Simulation summary

DD-PBE0 on HSE06 geometries predicts that O-site C in bixbyite indium oxide (Ia3̄, cubic) (charge +3, spin 1/2, about C1 symmetry, nucleus: In with 5 O at 2.11 to 2.18 Å, 3.32 Å from the atom with the most spin) (remark: this charge is never the stable one) has an e²Qq/h of ¹¹⁵In of 136 MHz and a local spin population from Voronoi analysis of 0.152 electrons.
G0W0@ωB97X-D3(BJ)//ωB97X-D3(BJ) predicts that gaseous CoF(iPr-amd) (name: (N,N'-diisopropylacetamidinato)fluorocobalt) (remark: not checked against measurements) has a binding energy of occupied level 13 counted down from the HOMO, degenerate levels counted once of 12.5 eV, a binding energy of occupied level 14 counted down from the HOMO, degenerate levels counted once of 12.5 eV, a binding energy of occupied level 15 counted down from the HOMO, degenerate levels counted once of 12.5 eV, a binding energy of occupied level 16 counted down from the HOMO, degenerate levels counted once of 12.5 eV, a binding energy of occupied level 17 counted down from the HOMO, degenerate levels counted once of 12.7 eV and a binding energy of occupied level 18 counted down from the HOMO, degenerate levels counted once of 12.7 eV.
r2SCAN-D4//rev-vdW-DF2 predicts that solid Ba(C5Me5)2(C4H13N3) (C4H13N3 has SMILES NCCNCCN) (molecular crystal, space group C2/c, 4 formula units per primitive cell, an ordered model of a disordered crystal) (remark: the same calculation in rev-vdW-DF2 missed its lab check on differences between like compounds; melting and decomposition are ignored; this method overstates metal-organics' vapor pressures, on average over tenfold; a very soft mode may overstate the entropy and pressure) has a common logarithm of the equilibrium vapor pressure in Pa at 25 °C of -9.2, a common logarithm of the equilibrium vapor pressure in Pa at 225 °C of 1.7, a common logarithm of the equilibrium vapor pressure in Pa at 275 °C of 3.1, a common logarithm of the equilibrium vapor pressure in Pa at 325 °C of 4.4 and a temperature for a sublimation pressure of 1 Torr of 512 K.
harmonic transition-state theory on RPBE//rev-vdW-DF2 predicts that *Ni(CH₂CHCH₂)₂ → *Ni(CH₂CHCH₂) + *CH₂CHCH₂ on NiSi(111) (Ni/Si-terminated, Si precoverage 2.6 nm⁻²) (supercell area of 1.16 nm²) (remark: may be too fast, as any rise to the separated fragments isn't counted) has a log10 of the forward rate coefficient in s⁻¹ at 200 °C of 9.4, a log10 of the forward rate coefficient in s⁻¹ at 300 °C of 10.0, a log10 of the forward rate coefficient in s⁻¹ at 400 °C of 10.4 and a log10 of the probability of reaction per surface impingement from the gas at 300 °C of -4.3.
r2SCAN+rVV10 gives a short-circuited Ru(0001)/Hf₀.₅Zr₀.₅O₂(111)/Ru(0001) capacitor with a polar Pca2_1 film (6 cation planes thick, ordered alloy, hcp Ru strained to fit the film, abrupt single-domain model, polarization counted from cubic fluorite, with W in place of the metal of the electrode's first plane at its top interface, polarized away from the top interface, planes counted from the interface that the polarization points away from) (remark: not checked against measurements) an out-of-plane component of the cation–anion relative polar displacement for cation layer 1 of 0.22 Å, an out-of-plane component of the cation–anion relative polar displacement for cation layer 2 of 0.19 Å, an out-of-plane component of the cation–anion relative polar displacement for cation layer 3 of 0.19 Å, an out-of-plane component of the cation–anion relative polar displacement for cation layer 4 of 0.19 Å, an out-of-plane component of the cation–anion relative polar displacement for cation layer 5 of 0.19 Å and an out-of-plane component of the cation–anion relative polar displacement for cation layer 6 of 0.24 Å.
r2SCAN on HSE06 geometries gives C on O's site next to Ca on Al's site in α-Al2O3 (R-3c) (charge 0, spin 1/2, about C1 symmetry, nucleus: Al with 5 O at 1.85 to 1.99 Å and 1 C at 2.14 Å, 2.14 Å from the atom with the most spin) (remark: this charge is never the stable one; the isotropic part lacks core polarization) a ²⁷Al isotropic hyperfine coupling constant of 62.8 MHz and a ²⁷Al dipolar hyperfine coupling b (A∥ = a_iso + 2b) of 7.60 MHz.
HSE06 gives a vacancy–Sn defect pair (Vac_Si–Sn_Ge) in zinc blende Si₀.₅Ge₀.₅ (an ordered alloy, charge +1, spin 1/2, about Cs symmetry, nucleus: Sn with 3 Si at 2.68 to 2.71 Å, part of the defect, 3.21 Å from the atom with the most spin) (remark: sensitive to the k-mesh) a local spin population from Voronoi analysis of -0.009 electrons, a net s-electron spin within the atom's projector augmented-wave sphere of -0.005 electrons, a p-projected spin magnetization within the atom's PAW sphere of -0.023 electrons and a d-orbital spin population in the atom's PAW sphere of 0.015 electrons.
PBEsol predicts that diffusion of the pair of substitutional Mg and a vacancy on Ni sites along the Σ5 (310)[001] symmetric tilt grain boundary in CsCl-type NiAl (remark: not checked against measurements; a path might leave an antisite behind; a lower path may exist) has a migration energy along [13̄0] of 4.36 eV, a lowest-direction migration energy relative to bulk of -0.52 eV and a migration barrier in the easiest direction minus the bulk's, plus the segregation energy of -2.66 eV.
RPBE//rev-vdW-DF2 gives the step HCHO* → HCO* + H* on COD-precovered Ru(0001) (1.3 COD/nm²) (1.59 nm² cell, cod: 1,5-cyclooctadiene) an activation energy from the adsorbed reactant of 0.20 eV and an ETS − E(separately adsorbed products) of 0.53 eV.
HSE06 on r2SCAN geometries gives a Zn atom (bonded to 4 O at 1.93 to 1.98 Å) in amorphous indium zinc oxide with an atomic In:Zn ratio of 5:1 (defect-free, melt-quenched sample 7) (remark: such values missed their lab check; a learned potential made the glass) a C_Q(⁶⁷Zn) of 12.1 MHz.
PBE0-D3(BJ)/SMD//B3LYP-D4 gives the breaking of the gallium–oxygen bond by H₃PO₄ in water in the Ga(OH)₂(H₂O)–OZn(OH)(H₂O)₂ cluster model of indium, gallium, zinc or tin oxide (for example IGZO or ITO) (direct mechanism with no adduct intermediate, 3 additional explicit waters, etchant concentration 1 mol/L) (remark: this method missed its lab check; another path, with a much lower barrier, may be taken instead; the metal has fewer neighbors than in many solids, so may react far more easily than its film; the metal may hold too few waters; ωB97M-V's barriers on metals are below measured ones; forms with a further bridge, which can be much lower, were left out) a Δ‡G at 25 °C (greatest increase from the reactants or any preceding local minimum) of 44.3 kJ mol⁻¹ and a log10 of the pseudo-first-order Eyring rate constant per bond in s⁻¹ at 25 °C and 1 mol/L etchant of 5.0.
HISS gives a Te–Ge defect pair (Te_Si–Ge_Si) in silicon (Si) (total magnetic moment 1 μB for q = +1 and 0 μB for q = 0) (remark: depends on the cell's size; such values missed their lab check) a Franck–Condon shift dFC in charge state +1, from the geometry of charge state 0 of 0.01 eV, a Huang-Rhys parameter for charge state +1, from the relaxed geometry of charge state 0 of 0.50, an effective phonon energy ħΩ in charge state +1, along the +1/0 configuration coordinate of 29 meV, a Franck–Condon shift dFC in charge state 0, from the geometry of charge state +1 of 0.01 eV, a Huang-Rhys parameter for charge state 0, from the relaxed geometry of charge state +1 of 0.48 and an effective phonon energy ħΩ in charge state 0, along the +1/0 configuration coordinate of 28 meV.